| Crystal | Case | Functional | Lowest of the three vibrational frequencies of H (host atoms fixed) [cm⁻¹] | Middle of the three vibrational frequencies of H (host atoms fixed) [cm⁻¹] | H vibrational frequency (highest of three modes, frozen lattice) [cm⁻¹] |
|---|---|---|---|---|---|
| interstitial H atom just below the stepped (321) surface of molybdenum | adsorbate density 14.4 H nm⁻² (8/cell), lowest-energy position of the weakest-bound atom for depths from 2.15 to 4.3 Å, remaining adsorbates on the surface | rev-vdW-DF2 | 1011 | 1437 | 1505 |